DFT results

Crystal & Space group & Case & Functional & Remark & EA [eV] \\
\hline
silver copper gallium selenide (AgCuGa$_{2}$Se$_{4}$) & I$\bar{4}$ & (110) face, Se-terminated, with CuGa beneath, from the bulk band edges & HSE & - & 4.5 \\
KSmP$_{4}$O$_{12}$(110) slab & C2/c & O-terminated, with Sm beneath, from the bulk band edges & HSE & 4f levels left out & 1.0 \\